Calculated properties

Q: What does HISS give for Mo4TaNb3 in P4/mmm?
A: The calculated E_g is 0.00 eV.

Q: What does DD-RSH-CAM give for PbAg2Cl4 in C2/m?
A: The calculated E_g is 5.16 eV.

Q: What does SOGGA give for PdRuAs in F-43m?
A: The calculated E_g is 0.00 eV.

Task: estimate the HSE06 hybrid DFT result for AgAl in P213.
Answer: calculated E_g 0.00 eV

Q: What does HSE12 give for AlAuZr in F-43m (+1% biaxial strain in the (001) plane)?
A: The calculated E_g is 0.93 eV.

Task: estimate the HSE06+D3(BJ) result for Sb2Se2Te in R3m (-2% uniaxial strain along [0001]).
Answer: calculated E_g 0.35 eV

Q: What does r2SCAN meta-GGA give for Mg6SSe2Te3 in Pm (-1.2% biaxial strain in the (100) plane)?
A: The calculated E_g is 2.49 eV.

Q: What does sX-LDA give for PbCl4 in I-42m?
A: The calculated E_g is 2.67 eV.